First-principles data

Q: What does r²SCAN+rVV10 give for the etch step Cl2(g) → Cl (on 1 Ga) + Cl (on 1 Sb) (Cl2 breaking its Cl-Cl bond) on clean GaSb(110) (supercell cross-section 1.58 nm²) (remark: not checked against measurements)?
A: The reaction energy from separated reactants to product is -3.25 eV.

Q: What does optB88-vdW//rev-vdW-DF2 give for the reaction Si3H8* → SiH3SiH2SiH2* + H* on Si-terminated CoSi2(111) precovered with 3.6 CO per nm² (1.12 nm² cell) (remark: not checked against measurements)?
A: The reaction energy with each species adsorbed separately is -0.44 eV.